Simulation summary

Within r²SCAN+rVV10, the reaction aniline → C6H6N* + H* (by C-H scission, with the H going to the surface's N) on bare TiN(100) (1.16 nm² cell) is found to have a length of the new H-N bond in the product of 1.03 Å.
Within r²SCAN+rVV10, the reaction aniline → NHPh* + H* (by N-H scission, opening one of the surface's Si-N bonds) on β-Si3N4(0001) with 6.0 Cl and 6.0 NH per nm² (1.50 nm² cell) is found to have a length of the new H-N bond in the product of 1.01 Å and a length of the new N-Si bond in the product of 1.71 Å.